Computed values

Formula  Case  Theory  Remark  Net spin on all the C atoms [electrons]  Net spin on all the H atoms [electrons]  Net spin on all the P atoms [electrons]  Net spin on all the Si atoms [electrons]
4H-SiC  (H_i + P_C) complex, 4H polytype, C(h) site, q = +1, S = 1/2, symmetry ~Cs  r²SCAN on HSE06 geometries  this charge is never the stable one  0.25  0.36  0.10  0.28